PBE+D3 run on Sb2S3 (R-3m), substitutional Cl on the S site (Cl_S) (6-fold site), -0.5% biaxial strain in the (0001) plane, 1/21 doping finished: ΔE_sub = 0.06 eV
PET-OMat-S (machine-learned potential) run on Li2RhGa (F-43m), Ir substituting for Rh, 1 in 8 finished: ΔE_sub = 0.17 eV
r2SCAN+D4 run on cinnabar HgTe, substitutional I on the Te site (I_Te), 1 out of 12 (remark: doubtful: it includes the strain energy of another functional's geometry) finished: ΔE_sub = 0.04 eV
r2SCAN meta-GGA run on diamond (C), B at a substitutional site (B_C), 1 out of 32 finished: ΔE_sub = 1.12 eV